Computed values

In-Zn-O in the amorphous phase (In:Zn at. ratio 5:1), In atom (bonded to 5 O at 2.03 to 2.26 Å), pristine structure from quench run 6; r²SCAN with semicore states (remark: such values missed their lab check, which had only other elements; a learned potential made the glass); ¹¹⁵In NQCC (C_Q): 154 MHz
hydroxylated hexagonal La2O3(0001), with 10.0 OH per nm², surface O atom (bonded to H and La, and to Al of the adsorbate; donating an H bond to O; 0.4 Å above the adsorbate-free surface's top heavy atom) beside the adsorbed product of the step O-H* + O-AlEt2* → (O)2AlEt* + C2H6 (earlier: AlEt3 monomer binds at O-H and loses Et as C2H6), coverage 0.83 per nm²; r²SCAN on r²SCAN+rVV10 geometries (remark: one of several forms of this termination; the surface is metastable, as it has a lower form; the product may have lower forms); O Bader charge (ground state): -1.49 e
reaction Ir(EtCp)(CO)2* → Ir(CO)2* + (EtCp)* on Ir(111) precovered with 1.9 (EtCp) per nm², in-plane cell area 1.61 nm²; harmonic transition-state theory on rev-vdW-DF2 (remark: this method missed its lab check on clean surfaces' barriers; the barrier may be too high, as the path starts above the reactants' lowest state; may be too fast, as any rise to the separated fragments isn't counted); log10 of the reactive sticking coefficient at 300 °C, neglecting site blocking by the layer: 0.0
Re substituted at the W position in non-crystalline Ni<sub>55</sub>W<sub>45</sub>, site-averaged; RPBE on r²SCAN geometries (remark: not checked against measurements; a learned potential made the glass; only 1 site gave a value; sites were chosen for an easy hop of the host's atom); binding energy of the solute–V_W pair at neighbouring sites (positive = bound): 0.00 eV; jump barrier into an adjacent tungsten vacancy: 1.03 eV
diamond cubic silicon, Te<sub>Si</sub>-Sb<sub>Si</sub> associate, net spin moment: 1 μB for charge +2, 0 μB for charge +1; r2SCAN (remark: it has rearranged away from the named sites; the pair isn't bound at some charges; one vibration describes it poorly; such barriers missed their lab check, and real ones can be far lower); ΔE<sub>b</sub> for hole capture, q = +1 (classical, from potential energy curves along the configuration coordinate): 0.14 eV
MoO<sub>2</sub>F<sub>2</sub>* dissociation to MoO<sub>2</sub>F* + F* on CO/Mo(110) with 10.7 CO species/nm², in-plane cell area 1.12 nm²; r²SCAN+rVV10//rev-vdW-DF2 (remark: the same calculation in rev-vdW-DF2 missed its lab check on clean surfaces' barriers; the barrier may be too high, as the path starts above the reactants' lowest state; the layer rearranges into a higher form than its reference, and a lower one may exist); barrier height from the adsorbed reactant to the transition state: 1.53 eV; ΔΔE_TS (covered − clean, each vs. gas phase): 2.45 eV
aqueous Ge(OH)<sub>3</sub>-OGe(OH)<sub>3</sub> + OH⁻ reaction (Ge–O cleavage, GeO<sub>2</sub> cluster model), 1 M etchant, no further explicit water, associative path; ωB97M-V/C-PCM//B3LYP-D4 (remark: this method missed its lab check; with so few waters the separated reactants lie too high, so the etchant seems too reactive); relative Gibbs energy of the pre-reactive complex (25 °C, separated reactants as zero): -92.6 kJ/mol; activation free energy ΔG‡ from the isolated reactants to TS1 at 25 °C (H transfer with formation of the Ge-O bond): -74.0 kJ/mol; Gibbs free energy of the intermediate (adduct) relative to the separated reactants at 25 °C: -115.2 kJ/mol; ΔG‡(TS2) with respect to the separated reactants for Ge–O bond scission at 25 °C: -84.8 kJ/mol; ΔG of the product complex vs. separated reactants (25 °C): -83.4 kJ/mol
regular O atom near the interface of SiO2 on the polar faces of 4H-SiC, 0.9 Å into the amorphous SiO2 from interface 1, the Si face, (0001), of 4H-SiC against SiO2, total charge +1, reaction: H in a bond of the channel → H on the interface's O; r²SCAN + transition-state theory with a kT/h prefactor (remark: one path at one site in one model; not checked against measurements); log10(k<sub>rev</sub>/s⁻¹) with zero-point energy correction at 125 °C: 0.9; log10(k<sub>rev</sub>/s⁻¹) with zero-point energy correction at 400 °C: 6.0
ordered In<sub>0.5</sub>Ga<sub>0.5</sub>As, primary knock-on arsenic atom, CuAu-ordered zinc blende structure, bonded to 2 Ga and 2 In, 144-atom cell at 0 K, kicked along [1 -0.15 -0.7], 42° from pointing at a bonded neighbour, on a line that passes 1.1 Å from the As atom 4.2 Å ahead, one trajectory after a recoil of 15.7 eV; r2SCAN (remark: not checked against measurements); trajectory's peak potential energy above that of the defect-free crystal: 12.21 eV
In<sub>2</sub>O<sub>3</sub> (cubic, Ia-3) with a substitutional Se content of 9.5×10²⁰/cm³ (3.12% of In lattice sites), charge-neutral periodic doping, site bonded to 6 oxygen atoms, cell fixed to the undoped r2SCAN lattice, dopant site symmetry 1, no spin-orbit interaction; LAK on r²SCAN geometries (remark: not checked against measurements; another form is close in energy, and other methods may prefer it); Fermi level position above the CBM (pristine host, same electron density, compensating jellium): 1.174 eV
reaction ScCp2Cl* → ScCpCl* + (Cp)* on Al/Sc-terminated Al3Sc(111) precovered with 15.3 Al per nm², in-plane cell area 2.03 nm²; harmonic transition-state theory on RPBE//rev-vdW-DF2 (remark: the surface itself rearranges; the layer rearranges into a higher form than its reference, and a lower one may exist; only an estimate, as no saddle converged; may be too fast, as any rise to the separated fragments isn't counted; DFT didn't follow the whole path); log10(k<sub>1</sub>/s⁻¹), forward step, T = 200 °C: -1.2; log10(k<sub>1</sub>/s⁻¹), forward step, T = 300 °C: 1.3; log10(k<sub>1</sub>/s⁻¹), forward step, T = 400 °C: 3.0; log10 of the fraction of gas-phase collisions with the surface that lead to reaction at 300 °C: -12.5
protonolysis reaction ReF<sub>6</sub>(g) + HCOOH(g) → Re(HCOO)F<sub>5</sub>(g) + HF(g); PBE0-D3(BJ)//ωB97X-D3(BJ) (remark: the same calculation in ωB97M-V missed its lab check on transition metals' reaction enthalpies; strong spin-orbit coupling is left out); reaction enthalpy ΔH<sub>r</sub> (298 K): 26.1 kJ/mol
aqueous cleavage of the B-O bond of [B(OH)F2-OSiH3]⁻ (a cluster model of borosilicate glass) by HF with H3O⁺, 3 additional explicit waters, 1 M preassociated etchant, dissociative mechanism; PBE0-D3(BJ)/SMD//B3LYP-D4 (remark: this method missed its lab check; the change with temperature is unreliable); log10(k<sub>Eyring</sub>/s⁻¹) per bond at 80 °C with 1 mol/L pre-associated etchant: 4.8
thermal ALD of tungsten films on W(110) from WOF<sub>4</sub>, with H<sub>2</sub>O as the second reactant, doses: 10 Pa for 2 s then 100 Pa for 10 s, with 5 s purges; a mean-field microkinetic model on RPBE//rev-vdW-DF2 (worse than guessing on published processes) (remark: this model missed its lab check; saturation is unsure, as dense layers rebuild the surface; no growth of W; that may be false, as this functional puts deposition too far uphill); net number of W atoms deposited per unit area per cycle at 100 °C: 0.00 atoms/nm²; net number of W atoms deposited per unit area per cycle at 200 °C: 0.00 atoms/nm²
pre-reaction complex of the gas-phase ligand exchange NbHCl<sub>4</sub> + AlH<sub>3</sub> → NbH<sub>2</sub>Cl<sub>3</sub> + AlH<sub>2</sub>Cl, S = 0; ωB97M-V//ωB97X-D3(BJ) (remark: not checked against measurements); ΔH_298 with respect to the isolated reactants: -98.0 kJ/mol
m-hafnium dioxide, V<sub>O</sub>-Sc<sub>Hf</sub> associate, charge +2, spin 1/2, on the O site with 3 Hf at a mean 2.08 Å, about C1 symmetry, nucleus: O with 2 Hf at 2.04 to 2.16 Å and 1 Sc at 2.10 Å, 2.53 Å from the atom with the most spin; HSE06; local p-channel spin population (PAW-sphere projection): 0.095 electrons
zincblende gallium(III) arsenide, Li<sub>i</sub>-C<sub>As</sub> associate, charge 0, C3v symmetry, local vibrational mode: the 3rd highest of 4, 2-fold degenerate; r2SCAN; ν<sub>harm</sub>: 401 cm⁻¹; harmonic frequency calculated in the 64-atom host supercell with one k-point: 419 cm⁻¹; harmonic mode frequency ω (defect Li as ⁶Li instead of ⁷Li): 430 cm⁻¹
rhombohedral lanthanum aluminum oxide (space group No. 167), point defect Mn<sub>Al</sub>, most favourable atomic arrangement for each defect charge; DD-r²SCAN (remark: not checked against measurements); (+1/0) charge transition level above the VBM: 2.99 eV
Mo(N(CH<sub>3</sub>)<sub>2</sub>)4 + CH<sub>3</sub> → Mo(CH<sub>3</sub>NCH<sub>2</sub>)(N(CH<sub>3</sub>)<sub>2</sub>)3 + CH<sub>4</sub> in the gas phase; PBE0-D3(BJ)//ωB97X-D3(BJ) (remark: the same calculation in ωB97M-V missed its lab check on transition metals' reaction enthalpies); reaction enthalpy ΔH<sub>r</sub> (298 K): -145.0 kJ/mol
atomic N adsorbed on chlorinated α-Al2O3(0001), with 5.1 terminal Cl and 5.1 bridging OH per nm², coverage 0.73 per nm²; ωB97M-V//r²SCAN+rVV10 (remark: not checked against measurements; at best metastable, as a reacted form is lower in r2SCAN+rVV10); adsorption energy (negative if bound): -0.04 eV; ΔE<sub>ads</sub> relative to ½ N<sub>2</sub>(g): 4.97 eV
4H-SiC (space group P63mc), Al on Si's site next to B on C's site, 4H polytype, charge -1, spin 1/2, on the hexagonal site of Si and the quasi-cubic site of C, about Cs symmetry, nucleus: C with 4 Si at 1.87 to 1.91 Å, 2.98 Å from the atom with the most spin, mean of 2 alike; HSE06; carbon-13 contact hyperfine coupling: 16.9 MHz; ¹³C anisotropic hyperfine parameter b (A∥ = a + 2b): 5.49 MHz; Voronoi atomic spin population ρ: 0.051 electrons; s contribution to the site's PAW-sphere spin magnetisation: 0.004 electrons; local p-channel spin population (PAW-sphere projection): 0.029 electrons
gas-phase protolysis Pt(MeCp)(CH3)2(OH) + H2O → Pt(MeCp)(CH3)(OH)2 + CH4; ωB97X-D3(BJ); length of the newly formed Pt–O bond in the first product: 1.98 angstrom; Mayer bond order (MBO) of the newly formed Pt–O bond in the first product: 0.81; Hirshfeld atomic charge of platinum in product 1: 0.59 e; length of the new hydrogen–carbon bond in the second reaction product: 1.10 angstrom; H-C Mayer BO (bond formed, product 2): 1.00
gaseous InMe2Cl, name: chlorodimethylindium; binary-encounter-Bethe (BEB) theory on G0W0 levels//ωB97X-D3(BJ) (remark: this method missed its lab check); peak electron-impact total ionization cross section (TICS): 14.5 Å²
reaction Al(N(CH3)2)(acac)* → Al(N(CH3)2)* + acac* on Al/Cu-terminated η2-CuAl(001) (axes b < c < a), acac: acetylacetonate; RPBE//rev-vdW-DF2 (remark: this method puts whole depositions too far uphill); reaction energy relative to isolated adsorbed species, without coadsorbate interactions: 0.25 eV